When a slab of hexagonal wurtzite Zn0.67Mg0.33O(0001) in contact on both sides with the (0001) surface of short-circuited ruthenium electrodes (8-cation-layer film, minority cations ordered in zigzag chains, hcp-Ru electrodes strained to the film lattice, monodomain model with sharp interfaces) is calculated with r2SCAN+rVV10 (remark: not checked against measurements), the minimum principal strain of the electrode matched to the film (tensile positive) is -0.2 % and the first principal strain ε_1 of the electrode lattice-matched to the film (tension positive) is -0.2 %.
We ran r2SCAN+rVV10 on the Rh(001)/P4mm-PbZr0.5Ti0.5O3(001)/Rh(001) junction in short circuit (film of 17 cation planes with (Zr,Ti)O2 termination, ordered alloy, fcc Rh strained to match the film, sharp interfaces with a single domain) (remark: not checked against measurements) and found that its minimum principal strain of the electrode matched to the film (tensile positive) is -6.0 % and its first principal strain ε_1 of the electrode lattice-matched to the film (tension positive) is -6.0 %.
When a short-circuited capacitor of tetragonal P4mm KNbO3(001) with VN(001) electrodes (17 cation planes thick, ending in KO, rock-salt VN strained to fit the film, started as one domain) is calculated with r2SCAN+rVV10 (remark: not checked against measurements), the minimum principal strain of the electrode matched to the film (tensile positive) is -3.1 % and the first principal strain ε_1 of the electrode lattice-matched to the film (tension positive) is -3.1 %.
We ran r2SCAN+rVV10 on a shorted capacitor of polar (Pca21) Hf0.5Zr0.5O2 (111) between Pt(111) electrodes (8 cation planes thick, ordered alloy, fcc Pt strained to fit the film, abrupt single-domain model, polarization counted from cubic fluorite) (remark: not checked against measurements) and found that its minimum principal strain of the electrode matched to the film (tensile positive) is -3.1 % and its first principal strain ε_1 of the electrode lattice-matched to the film (tension positive) is -0.5 %.